Simulation summary

gaseous CrO2(OH), name: hydroxodioxochromium
functional: B2GP-PLYP-D3(BJ)//ωB97X-D3(BJ)
remark: not checked against measurements
vertical electron detachment energy of the anion: 2.15 eV

amorphous In-Ga-Zn-O (In:Ga:Zn = 2:1:2), Ga atom (bonded to 4 O; 3.60 Å from the defect) at an O vacancy holding one H (charge +1; as H on metal; the missing O was bonded to 1 In, 1 Ga and 1 Zn; nearest metals Ga at 1.6 Å, Zn at 2.0 Å, In at 2.4 Å, Zn at 3.5 Å and Zn at 3.7 Å)
functional: LAK on r2SCAN geometries
remark: such values missed their lab check; a learned potential made the glass
gallium-71 quadrupolar coupling C_Q: -7.2 MHz